{"compound": "Li9Sb2As", "space_group": "Immm", "method": "mBJ", "me* [m0]": 0.38}
{"compound": "In4GaTe3Se2", "space_group": "Cm", "method": "vdW-DF-cx", "DOS near EF (about ±0.4 eV) [states/eV per atom]": 0.418}
{"compound": "CoSb2F12", "space_group": "P-1", "system": "sheet, 1 layer", "method": "r²SCAN+rVV10", "cleavage energy [J m⁻²]": 0.30}
{"compound": "monoclinic YKRb2F6", "system": "neutral F vacancy defect (site 2 of 3), 40-atom supercell", "method": "HSE06", "remark": "doubtful: a label or description may not fit the structure that was computed", "mean radial shift ⟨Δr⟩ of the defect's first neighbours (negative if inward) [Å]": 0.071}
{"compound": "CaB2H8", "space_group": "P4_2/m", "system": "Ge-for-B substitution, 1 out of 8", "method": "HSE06", "lattice constant c [Å]": 4.444, "change in average atomic volume [%]": 3.949}
{"compound": "MoVB2", "space_group": "Pmc2_1", "method": "PBEsol", "longitudinal wave velocity of the polycrystalline aggregate [km/s]": 8.986, "polycrystalline transverse sound velocity [km/s]": 5.367, "elastic-constant Debye temperature TD [K]": 833.6}
{"compound": "stannite SnFeCu2S4", "system": "Cd-for-Cu substitution, 1 out of 8", "method": "r2SCAN", "remark": "not the ground state", "substitution energy [eV]": 0.21}
{"compound": "Fe5Ir", "space_group": "P4/mmm", "system": "(110) surface, 7.9 Å film", "method": "optB88-vdW", "calculated electronic band gap [eV]": 0.00}
{"compound": "ZnHgMg2Te4", "space_group": "P3m1", "system": "(11-20) surface, d_slab = 6.7 Å", "method": "HSEsol", "calculated electronic band gap [eV]": 2.58}
{"compound": "Ge3Si2", "space_group": "I-4m2", "system": "Sn-for-Si substitution (site 1 of 2), 1 out of 20", "method": "PBEsol", "calculated maximum bandgap in the neighbourhood of the Fermi energy [eV]": 0.356, "calculated HOMO-LUMO gap [eV]": 0.356, "experimental value": "Si0.4Ge0.6 (alloy, amorphous): optical gap 1.41 eV (film, hydrogenated alloy)"}
{"compound": "ZrTiSnS6", "system": "Br substituting for S (site 1 of 2) in a sheet, 1 in 24", "method": "PBEsol", "remark": "doubtful", "total magnetic moment per cell [μB]": 0.998}
{"compound": "BiKS2", "space_group": "P-3m1", "system": "neutral Bi-on-S antisite defect, 36-atom supercell", "method": "r2SCAN", "remark": "doubtful", "total magnetic moment per cell [μB]": 0.999}
{"compound": "VTiGe", "space_group": "Pnma", "system": "(100) surface, d_slab = 6.6 Å", "method": "r2SCAN", "remark": "doubtful: the cells may be in different spin or electronic states, so their differences needn't come from the stated change", "total magnetic moment per atom [μB/atom]": 0.43}
{"compound": "MgTi3Co4", "space_group": "R-3m", "method": "PBEsol", "DOS near EF (about ±0.4 eV) [states/eV per atom]": 0.759, "spin polarisation of the electronic states near the Fermi level [%]": 20.82, "highest spin moment of any atom [μB]": 0.620}
{"compound": "MoSi3C4", "space_group": "Cm", "system": "(010) surface, 4.6 Å film", "method": "HISS", "remark": "doubtful", "conduction band minimum below the vacuum level [eV]": 4.46}
{"compound": "MoCu", "space_group": "P4/mmm", "method": "PBEsol+DMFT", "largest long-lived d-shell local moment in the paramagnetic state [μB]": 0.091, "largest instantaneous d-electron local moment [μB]": 1.761, "mass enhancement m*/m": 1.104}
{"compound": "AlMoVNb", "space_group": "Ama2", "method": "BEEF-vdW", "cell volume per atom [Å3/atom]": 15.7}
{"compound": "Ru5Nb3Ta2", "space_group": "P2/m", "system": "Pb-for-Ta substitution, 1 out of 6", "method": "optB88-vdW", "DOS near EF (about ±0.4 eV) [states/eV per atom]": 0.627}
{"compound": "Ti3AgS6", "space_group": "R-3", "system": "(11-20) surface, 5.8 Å film", "method": "LDA", "DOS near EF (about ±0.2 eV) [states/eV per atom]": 0.886}
{"compound": "CaMgGa2Al", "system": "(100) film, about 11 Å thick, with Sn for the outermost Al", "method": "HSE06", "DOS near EF (about ±0.2 eV) [states/eV per atom]": 0.332}
{"compound": "MoW2TaN4", "space_group": "P-6m2", "method": "HSEsol+SOC", "calculated electronic band gap [eV]": 0.00}
{"compound": "In4Ag4Se5S3", "space_group": "P1", "method": "WC", "remark": "doubtful: it includes the strain energy of another functional's geometry", "formation energy referenced to the Pna21 phases of AgInS2 and AgInSe2 [meV atom⁻¹]": 0.065}
{"compound": "InLiRb2F6", "space_group": "Fm-3m", "system": "Ca-for-Rb substitution, 1 out of 8", "method": "PBEsol", "total magnetic moment per cell [μB]": 1, "highest spin moment of any atom [μB]": 0.207}
{"compound": "wurtzite-stannite ZnCu2SiS4", "system": "Au-for-Cu substitution, dopant: Au, 12.5%", "method": "r2SCAN", "unit-cell parameter a [Å]": 7.325, "lattice parameter b [Å]": 6.453, "lattice constant c [Å]": 6.164, "average of the 4 shortest interatomic distances from the doping site [Å]": 2.475, "change in average atomic volume [%]": 1.654}